When a Ga atom (bonded to 4 O; 3.79 Å from the defect) at interstitial H (charge -1; as a hydroxyl; nearest metals Zn at 2.5 Å, In at 2.7 Å, In at 2.7 Å, Zn at 3.1 Å and In at 3.3 Å) in amorphous InGaZnO4 with a low mass density of 5.24 g cm⁻³ is calculated with HSE06 on r2SCAN geometries (remark: such values missed their lab check; a learned potential made the glass; it may ionize in a larger cell; metals trap two of the electrons, and in HSE06 such forms are almost never as stable as charge +1; includes a lasting rearrangement of the glass), the ⁷¹Ga quadrupole coupling constant (C_Q) is 20.9 MHz.